First-principles data

When fcc Cu Σ5(310)[001] STGB (F on a host site at the boundary) (one F atom per 0.20 nm² of boundary, pulled along its normal at 0 K with the lateral lattice held, 40-site bicrystal 3.6 Å across at its narrowest with boundaries 12 Å apart) is calculated with RPBE (remark: not checked against measurements; the boundary with F gave way in part first, so it may depend much on the loading steps), the relative difference in ideal tensile strength (segregated minus clean boundary) is -35.8 %. When an Y_Al-Cl_O pair in corundum (alumina) (charge 0, spin 1/2, about C1 symmetry, nucleus: Y with 8 O at 2.09 to 3.07 Å and 1 Cl at 2.44 Å, part of the defect and with the most spin) is calculated with HSE06 hybrid DFT (remark: hardly checked against measurements for such a metal; this charge is never the stable one; the orbital term is left out, and may be large; the isotropic part lacks core polarization), the isotropic part of the ⁸⁹Y hyperfine tensor is 4.73 MHz and the axial component b of the ⁸⁹Y hyperfine tensor (where A∥ = a + 2b) is 5.64 MHz.